crystal; space group; system; theory; result
Mg1 Pt2 Ta1; No. 123; -; r2SCAN meta-GGA; bulk modulus 179 GPa
MoAs2; Cmc21; -; PBEsol+DMFT; "largest lasting moment of a d shell in the paramagnet 0.074 μB; largest instantaneous moment of a d shell 1.733 μB; mass enhancement of the quasiparticles 1.108"
Al1 Ni2 Si2; No. 164; -; PBEsol+DMFT; "largest lasting moment of a d shell in the paramagnet 0.007 μB; largest instantaneous moment of a d shell 0.940 μB; mass enhancement of the quasiparticles 1.062"
LaFI2; -; sheet, two layers, turned 180°, I over La; r2SCAN meta-GGA; electron affinity 3.67 eV
ordered In2Se0.5S0.5; No. 38; -; HSE06 hybrid DFT; formation energy -0.33 eV/atom
InSb; P4/nmm; -; DFT (PBEsol); density of states within about 0.4 eV of the Fermi level 0.353 states/eV per atom
Zr4In2AlGa; Cmmm; 1 + 1 superlattice; r2SCAN+rVV10; density of states within about 0.4 eV of the Fermi level 0.625 states/eV per atom
orthorhombic ruthenium diboride; -; -; TM; density of states within about 0.4 eV of the Fermi level 0.254 states/eV per atom